DFT results

| compound | system | functional | remark | closest erbium–nitrogen distance, charge state +1 [Å] | erbium displacement from the lattice site in the +1 charge state [Å] | closest erbium–nitrogen distance, charge state 0 [Å] | erbium displacement from the lattice site in the 0 charge state [Å] | closest erbium–nitrogen distance, charge state -1 [Å] | erbium displacement from the lattice site in the -1 charge state [Å] |
|---|---|---|---|---|---|---|---|---|---|
| β-Si3N4 | Er incorporated on the Si sublattice | HSE | this charge state isn't settled | 2.19 | 2.10 | 2.18 | 2.10 | 2.09 | 0.18 |